Within r²SCAN+rVV10, a free-standing (100) slab of nonpolar orthorhombic (Pbcn) ZrO2 with 4 cation layers (indexed on a 5.0 × 5.6 × 5.2 Å cell, bare) (remark: not checked against measurements) is found to have a bulk energy difference ΔE, parent phase minus monoclinic (P21/c) phase of 142.5 meV per cation.
zinc-blende-type GaN alloyed with In at a cation fraction of 41.7% (stress-free, one quasi-random Ga28In20N48 cell) was studied in r²SCAN+rVV10 (remark: the same calculation in HSE06 missed its lab check), where its computed band gap Eg (counting any defect levels) equals 0.94 eV.
Within HSE06 on r²SCAN geometries, an O atom (bonded to 1 In, 1 Ga and 2 Zn at 1.92 to 2.17 Å) in a-InGaZnO4 cooled at a rate of 3 × 10¹² K/s (defect-free, quenched sample 1) (remark: such values missed their lab check; a learned potential made the glass) is found to have a nuclear quadrupole coupling constant C_Q of ¹⁷O of 1.97 MHz.
The reaction OH(surface) + HBr(g) → Br(surface) + H2O(g) on hydroxylated α-Al2O3(0001) at 15.3 bridging OH per 100 Å², after replacing 10.2 OH per 100 Å² by Br (1.37 nm² cell) was studied in RPBE//r²SCAN+rVV10 (remark: not checked against measurements; a rebuilt layer, which a real surface needn't reach), where its ΔEr averaged over coverage from 0 to this value equals 0.23 eV and its mean energy change of the reaction on going from 5.1 nm⁻² to this coverage equals 0.31 eV.
Within transition-state theory on HSE06-D3(BJ)//r²SCAN+rVV10, the etch step *ZnF + HF(g) → *ZnF-F + H (on 1 O) (HF splitting its H-F bond) on fluorinated wurtzite ZnO(0001), with 5.6 bridging F per nm² (at a site with one O that starts bonded to Zn at 1.93, Zn at 1.93, Zn at 1.93 and Zn at 1.98 Å, 1.08 nm² cell) (remark: not checked against measurements; a barrierless path may exist; the polar slab has an unscreened field) is found to have a log10 of the forward rate per vacant site (s⁻¹) from the gas at a reactant partial pressure of 1 Torr and 250 °C of -0.7, a log10 of the forward rate per vacant site (s⁻¹) from the gas at a reactant partial pressure of 1 Torr and 600 °C of 0.7, a log10 of the elementary-step rate constant in s⁻¹ from the adsorbed state at T = 25 °C of -8.9, a log10 of the elementary-step rate constant in s⁻¹ from the adsorbed state at T = 250 °C of 0.6 and a log10 of the elementary-step rate constant in s⁻¹ from the adsorbed state at T = 600 °C of 5.6.
Ca on Hf's site in monoclinic HfO2 (space group P21/c) (net spin 0 μB at charge 0 and 1 μB at charge -1, in a metastable form at charge -1) was studied in hybrid DFT (HSE06) (remark: one charge is never the lowest (negative U)), where its generalized coordinate change ΔQ, charge states 0/-1 equals 7.29 amu^½ Å and its largest atomic displacement between the 0 and -1 charge states equals 1.20 Å.
Within DFT-PBEsol, the band of the bend of SiH bonded to three Si (4 modes per cell) at the reacting site before the step O-H* + MoO2Cl2 → O-MoO2Cl* + HCl on Si(100)-(2×1), with one OH and one H on each dimer, and every OH on the same side of the row (1.2 nm² cell) (remark: not checked against measurements; rough, from few k-points) is found to have an in-plane IR intensity per cell (x + y) of 1100 km/mol.
MoCl5 adsorbed on a full inhibitor layer of butylphosphonic acid (bound by BuPO3H2 → PC4H10O3* + ½ H2; 5.9 per nm²) on clean Mo(110) (1.54 nm² cell) was studied in transition-state theory on r²SCAN+rVV10 (remark: not checked against measurements; each molecule is taken to wait as the bound ion; the adsorbed precursor is ionized, so this holds only at about one per cell; with estimated vibrations), where its Arrhenius Ea for molecular desorption at 400 °C equals 1.50 eV, its log10 A (s⁻¹), molecular desorption, 400 °C equals 16.8, its log10 k_des (k_des in s⁻¹) for desorption of the intact molecule at 250 °C equals 2.3, its log10 k_des (k_des in s⁻¹) for desorption of the intact molecule at 400 °C equals 5.6 and its log10 k_des (k_des in s⁻¹) for desorption of the intact molecule at 550 °C equals 7.6.
Within RPBE, aluminum substituted for silicon at the Σ11 (113)[1-10] symmetrical tilt grain boundary in fluorite-structured CoSi2 (one solute atom per 0.94 nm²) (remark: not checked against measurements) is found to have a min E_seg vs. substitutional solute in bulk CoSi2 (E_seg < 0: segregation favored) of -0.55 eV.
Within HSE06 on r²SCAN geometries, Sn-doped GaAs (F-43m, 6.25% of Ga sites substituted, 1.4×10²¹ cm⁻³) (periodic array of neutral dopants, at the undoped r2SCAN lattice, no spin-orbit coupling) (remark: not checked against measurements; the sampled k-points may miss some valleys) is found to have a Fermi level relative to the conduction band minimum of the undoped host at the same electron concentration with a jellium background of 0.833 eV.
Within HSE06 on r²SCAN geometries, silicon carbide (SiC) (space group F-43m) (in tension along [100], other stresses relaxed) (remark: on a coarse k-mesh that may miss the band edges) is found to have an energy gap Eg at the strain of maximum r2SCAN stress of 0.14 eV.
the BHI/Cu(111) adsorption system was studied in rev-vdW-DF2 (remark: some starts fell apart, so it may be short-lived), where its nearest-neighbour B_ads–Cu_surf distance equals 2.07 Å, its nearest-neighbour I_ads–Cu_surf distance equals 2.70 Å, its boron–hydrogen bond length in the adsorbate equals 1.20 Å and its boron–iodine bond length in the adsorbate equals 2.30 Å.